Compound & System & Theory & Remark & Result \\
\hline
ligand-exchange reaction Ir(acac)(CO)2 + SiH2Cl2 → IrCl(CO)2 + SiH2ClOC(CH3)(CHC(CH3)(O)) in the gas phase & acac: acetylacetonate & PBE0-D3(BJ)//ωB97X-D3(BJ) & not checked against measurements & reaction enthalpy ΔHr (298 K) 98.2 kJ/mol \\
gas-phase reaction HN(CH3)2 + Si(OH)(OSiH3)3 → H2O + Si(OSiH3)3(N(CH3)2) & second reactant: a molecular model of a lone silanol; surface modeled: silica & ωB97M-V//ωB97X-D3(BJ) & not checked against measurements & reaction enthalpy ΔHr (298 K) 38.4 kJ/mol; molar Gibbs energy change on reaction at 100 °C and a pressure of 1 bar 49.0 kJ/mol; molar Gibbs energy change on reaction at 200 °C and a pressure of 1 bar 52.1 kJ/mol; molar Gibbs energy change on reaction at 300 °C and a pressure of 1 bar 55.0 kJ/mol; molar Gibbs energy change on reaction at 400 °C and a pressure of 1 bar 58.0 kJ/mol \\